With SG4, we obtain for a thin (100)-oriented layer of YScGa (thickness t ≈ 8 Å (ordered-cell indices)) a vacuum work function of 3.8 eV.
With PBEsol, we obtain for a thin (001)-oriented layer of MnBiSe$_{2}$Br (ca. 13 Å thick, outermost bismuth exchanged for arsenic) a vacuum work function of 4.9 eV.
Calculations on the (010) surface of Mg2ZnSi (Amm2) (11.7 Å film) with r2SCAN yield a vacuum work function of 4.0 eV.
Calculations on the (010) surface plane of Rh$_{5}$Sn (C2/m) (3.9 Å thin film) with MVS yield a vacuum work function of 4.9 eV.
With PBEsol, we obtain for a thin (001)-oriented layer of Y$_{2}$GeSb (thickness t ≈ 8 Å (ordered-cell indices)) a vacuum work function of 3.6 eV.
Calculations on the (11-20) surface plane of WC-type ZrSe (15.9 Å thin film) with LDA yield a vacuum work function of 3.8 eV.
With r2SCAN, we obtain for the (001) surface plane of niobium sesquioxide (C2/c) (9.2 Å thin film) a vacuum work function of 4.0 eV.
Calculations on the (001) surface of VMo11 (Immm) (19.8 Å film) with HSEsol yield a vacuum work function of 4.7 eV.
Calculations on a (11-20) film of TiRhGe (about 9 Å thick (on the ordered crystal's own axes), with Cu for the outermost Rh) with HSE06 yield a vacuum work function of 4.3 eV.
Calculations on the (11-20) surface plane of Ti$_{6}$NO$_{2}$ (P-31m) (5.1 Å thin film) with PBEsol yield a vacuum work function of 3.5 eV.
Calculations on the (110) surface plane of Ta$_{4}$Ir$_{5}$Zn (P4/mmm) (8.1 Å thin film) with optPBE-vdW yield a vacuum work function of 4.7 eV.
Calculations on a thin (10-10)-oriented layer of MgZrAl (thickness: approx. 14 Å, indexing: ordered cell, substitution: In for outermost Al) with HISS yield a vacuum work function of 4.1 eV.